DFT results

When interstitial Er in Er2MgSe4 (space group Fd-3m) is calculated with r2SCAN+rVV10 with HSE06 band edges (remark: further charges may be stable), the ZPL position for hole capture by a center of charge +2 is 1.62 eV, the Franck–Condon shift for hole capture at charge +2 is 0.22 eV, the luminescence band maximum for radiative capture of a hole by the defect with charge +2 is 1.41 eV and the emission bandwidth at 300 K for hole capture by a center of charge +2 is 0.25 eV.